Simulation summary

the study of doping limits (r2SCAN, against HSE06's band edges) gives Sc2S3 [Fddd] an n-type doping limit (E_CBM − EF) of -0.74 eV and a p-type doping limit relative to the valence band maximum of 0.67 eV.

the study of doping limits (r2SCAN, against HSE06's band edges) predicts that wurtz-stannite CdLi2S4Si has an n-type doping limit (E_CBM − EF) of 1.06 eV and a p-type doping limit relative to the valence band maximum of 0.96 eV.

the study of doping limits (r2SCAN, against HSE06's band edges) gives ferroelectric LiNbO3 [R3c] an n-type doping limit (E_CBM − EF) of 0.47 eV and a p-type doping limit relative to the valence band maximum of 2.11 eV.

the study of doping limits (r2SCAN+rVV10, against HSE06's band edges) predicts that Cd3Se2Te [Cc] has an n-type doping limit (E_CBM − EF) of -0.68 eV, a p-type doping limit relative to the valence band maximum of -0.09 eV and a lower of the n-type and p-type doping limits of -0.68 eV.